Ni$_{3}$Li$_{2}$O$_{6}$ in P-1, No. 2; r2SCAN+U; electron density of states mass 2.4 m_e; effective density of conduction states at 300 K 9.1e+19 per cm³; distance to the next conduction band of its spin 0.10 eV; hole mass 2.4 m_e; hole density of states mass 3.7 m_e; effective density of valence states at 300 K 1.8e+20 per cm³
Li3CuO2 in Ibam; r²SCAN; mean Bader basin volume (Li) 2.9 Å³; mean Bader basin volume (Cu) 14.4 Å³; mean Bader basin volume (O) 15.8 Å³
AuCu3-type Al$_{3}$Pu; r²SCAN; electrons per atom (filled shells, Pu 6d) 3.3; band centre from the Fermi level (filled shells, Pu 6d) -2.61 eV; electrons per atom (filled shells, Pu 5f) 5.4; band centre from the Fermi level (filled shells, Pu 5f) -0.86 eV; electrons per atom (filled shells, Al 3p) 1.7; band centre from the Fermi level (filled shells, Al 3p) -2.70 eV
Ir$_{4}$RhMn in C2/m, No. 12; r²SCAN; mean Bader basin volume (Mn) 9.2 Å³; mean Bader basin volume (Rh) 13.4 Å³; mean Bader basin volume (Ir) 15.3 Å³
Au$_{2}$PtSr$_{2}$ in C2/m, No. 12; r²SCAN; interband ε2 (0.5 eV) 25; interband ε2 (0.75 eV) 30; interband ε2 (1 eV) 20; interband ε2 (1.25 eV) 12; interband ε2 (1.5 eV) 9.0; interband ε2 (2 eV) 11
KW$_{2}$O$_{9}$As in P2$_{1}$2$_{1}$2$_{1}$, No. 19; r²SCAN; field gradient Vzz (K) -2.56 ×10²¹ V/m²; field gradient's asymmetry (K) 0.38; quadrupole coupling size (K) 3.74 MHz; highest NQR line (K) 1.91 MHz; field gradient Vzz (As) 6.71 ×10²¹ V/m²; field gradient's asymmetry (As) 0.54
Hf$_{3}$Se$_{4}$ in C2/m, No. 12; r²SCAN; mean Bader charge (Hf) 1.64 e; mean Bader charge (Se) -1.23 e
Rb$_{6}$Br$_{5}$F in C2/m, No. 12; r2SCAN+rVV10; hole mass (at 7° from a) 3.9 m_e; hole mass (along b) 4.2 m_e; hole mass (at 7° from the normal to the ab plane) 5.8 m_e